Calculated properties

Sr2CaSi2 (space group Immm, no. 71)
functional: r²SCAN
smallest silicon–silicon separation d_min: 2.55 angstrom
distance between the nearest calcium and silicon atoms: 3.11 angstrom
distance between the nearest strontium and silicon atoms: 3.28 angstrom

Fe2IrAl (space group F-43m)
functional: r²SCAN
distance between the nearest iron and aluminum atoms: 2.55 angstrom
smallest iron–iron separation d_min: 2.55 angstrom
distance between the nearest iron and iridium atoms: 2.55 angstrom

Ca2Pt3InGa4 (space group P-4m2, no. 115)
functional: r²SCAN
distance between the nearest platinum and gallium atoms: 2.46 angstrom
distance between the nearest indium and gallium atoms: 2.66 angstrom
distance between the nearest calcium and gallium atoms: 3.23 angstrom

Li2UCl6 (space group P-31m, no. 162)
functional: r²SCAN+U
distance between the nearest lithium and chlorine atoms: 2.58 angstrom
distance between the nearest uranium and chlorine atoms: 2.65 angstrom

HfCrRuGa (space group F-43m, no. 216)
functional: r²SCAN
distance between the nearest chromium and gallium atoms: 2.71 angstrom
distance between the nearest hafnium and chromium atoms: 2.71 angstrom
distance between the nearest ruthenium and gallium atoms: 2.71 angstrom

Rb2CuHgCl6 (space group I4/mmm, no. 139)
functional: r²SCAN+rVV10
distance between the nearest copper and chlorine atoms: 2.28 angstrom
distance between the nearest mercury and chlorine atoms: 2.39 angstrom
distance between the nearest rubidium and chlorine atoms: 3.61 angstrom

ThRu2P2 (space group Pnma, no. 62)
functional: r²SCAN
distance between the nearest ruthenium and phosphorus atoms: 2.23 angstrom
distance between the nearest thorium and phosphorus atoms: 2.88 angstrom

MnHf4S8 (space group R-3m, no. 166)
functional: r²SCAN
distance between the nearest hafnium and sulfur atoms: 2.53 angstrom
distance between the nearest manganese and sulfur atoms: 2.58 angstrom

Au2Ge (space group C2/m)
functional: r²SCAN
distance between the nearest gold and germanium atoms: 2.63 angstrom

ZrRh6Ge3P (space group P-6m2, no. 187)
functional: r²SCAN
distance between the nearest rhodium and phosphorus atoms: 2.36 angstrom
distance between the nearest rhodium and germanium atoms: 2.40 angstrom
distance between the nearest zirconium and germanium atoms: 3.03 angstrom

Na3Bi2UTe6 (space group C2/m, no. 12)
functional: r²SCAN+rVV10
distance between the nearest bismuth and tellurium atoms: 3.14 angstrom
distance between the nearest uranium and tellurium atoms: 3.18 angstrom
distance between the nearest sodium and tellurium atoms: 3.19 angstrom

Ti2CrIr2PdAl2 (space group P-4m2, no. 115)
functional: r²SCAN
distance between the nearest titanium and chromium atoms: 2.61 angstrom
distance between the nearest titanium and iridium atoms: 2.61 angstrom
distance between the nearest iridium and aluminum atoms: 2.64 angstrom
distance between the nearest palladium and aluminum atoms: 2.64 angstrom

Ru6CuP4 (space group P-6m2, no. 187)
functional: r²SCAN
distance between the nearest ruthenium and phosphorus atoms: 2.28 angstrom
distance between the nearest copper and phosphorus atoms: 2.80 angstrom

Sr3Cr2HfO9 (space group C2, no. 5)
functional: r²SCAN+U
distance between the nearest chromium and oxygen atoms: 1.87 angstrom
distance between the nearest hafnium and oxygen atoms: 2.03 angstrom
distance between the nearest strontium and oxygen atoms: 2.68 angstrom

Ba4As2Cl (space group R-3m, no. 166)
functional: r²SCAN+rVV10
distance between the nearest barium and arsenic atoms: 3.23 angstrom
distance between the nearest barium and chlorine atoms: 3.37 angstrom

Y4InSnC2 (space group P-6m2)
functional: r²SCAN
distance between the nearest yttrium and carbon atoms: 2.48 angstrom
distance between the nearest yttrium and tin atoms: 3.35 angstrom
distance between the nearest yttrium and indium atoms: 3.41 angstrom

SrTe2O6 (space group P312, no. 149)
functional: r²SCAN
distance between the nearest tellurium and oxygen atoms: 1.94 angstrom
distance between the nearest strontium and oxygen atoms: 2.57 angstrom

PdSiF6 (space group R-3)
functional: r²SCAN
distance between the nearest silicon and fluorine atoms: 1.69 angstrom
distance between the nearest palladium and fluorine atoms: 2.18 angstrom

Y2N (space group P-3m1, no. 164)
functional: r²SCAN+rVV10
distance between the nearest yttrium and nitrogen atoms: 2.42 angstrom

C15H13Cl2NO2 (space group P-1, no. 2)
functional: r²SCAN+rVV10
distance between the nearest hydrogen and nitrogen atoms: 1.01 angstrom
distance between the nearest carbon and hydrogen atoms: 1.08 angstrom
distance between the nearest carbon and oxygen atoms: 1.21 angstrom
smallest carbon–carbon separation d_min: 1.39 angstrom
distance between the nearest carbon and nitrogen atoms: 1.39 angstrom
distance between the nearest carbon and chlorine atoms: 1.73 angstrom

Mn3FeN4 (space group I-42m)
functional: r²SCAN
distance between the nearest manganese and nitrogen atoms: 1.91 angstrom
distance between the nearest iron and nitrogen atoms: 1.93 angstrom

LiGdSi2 (space group Pnma, no. 62)
functional: r²SCAN
smallest silicon–silicon separation d_min: 2.36 angstrom
distance between the nearest lithium and silicon atoms: 2.55 angstrom
distance between the nearest gadolinium and silicon atoms: 3.00 angstrom

Li2YZrF8 (space group I-4, no. 82)
functional: r²SCAN
distance between the nearest lithium and fluorine atoms: 1.88 angstrom
distance between the nearest zirconium and fluorine atoms: 2.21 angstrom
distance between the nearest yttrium and fluorine atoms: 2.26 angstrom

CsAg2VSe4 (space group Ama2, no. 40)
functional: r²SCAN+rVV10
distance between the nearest vanadium and selenium atoms: 2.28 angstrom
distance between the nearest silver and selenium atoms: 2.57 angstrom
distance between the nearest cesium and selenium atoms: 3.52 angstrom

C11H14BrNO3S (space group P-1)
functional: r²SCAN+rVV10
distance between the nearest hydrogen and nitrogen atoms: 1.02 angstrom
distance between the nearest carbon and hydrogen atoms: 1.08 angstrom
distance between the nearest carbon and oxygen atoms: 1.22 angstrom
smallest carbon–carbon separation d_min: 1.39 angstrom
distance between the nearest oxygen and sulfur atoms: 1.43 angstrom
distance between the nearest carbon and bromine atoms: 1.90 angstrom

RaSr(O2)2 (space group C2/m, no. 12)
functional: r²SCAN
smallest oxygen–oxygen separation d_min: 1.48 angstrom
distance between the nearest strontium and oxygen atoms: 2.44 angstrom
distance between the nearest radium and oxygen atoms: 2.74 angstrom

La2Rh3Al (space group R-3m, no. 166)
functional: r²SCAN
distance between the nearest rhodium and aluminum atoms: 2.58 angstrom
distance between the nearest lanthanum and rhodium atoms: 2.87 angstrom

Ti4SnC2 (space group R-3m)
functional: r²SCAN
distance between the nearest titanium and carbon atoms: 2.11 angstrom
distance between the nearest titanium and tin atoms: 2.98 angstrom

Sr2AuGe3 (space group Fmmm, no. 69)
functional: r²SCAN
smallest germanium–germanium separation d_min: 2.47 angstrom
distance between the nearest gold and germanium atoms: 2.51 angstrom
distance between the nearest strontium and germanium atoms: 3.38 angstrom
distance between the nearest strontium and gold atoms: 3.41 angstrom

LaNi4P12 (space group Im-3, no. 204)
functional: r²SCAN
smallest phosphorus–phosphorus separation d_min: 2.22 angstrom
distance between the nearest nickel and phosphorus atoms: 2.32 angstrom
distance between the nearest lanthanum and phosphorus atoms: 3.06 angstrom

CuZnW2O8 (space group P1, no. 1)
functional: r²SCAN
distance between the nearest tungsten and oxygen atoms: 1.77 angstrom
distance between the nearest copper and oxygen atoms: 1.96 angstrom
distance between the nearest zinc and oxygen atoms: 2.01 angstrom

Ti2TaAl3 (space group Cmmm, no. 65)
functional: r²SCAN
smallest aluminum–aluminum separation d_min: 2.80 angstrom
distance between the nearest titanium and tantalum atoms: 2.81 angstrom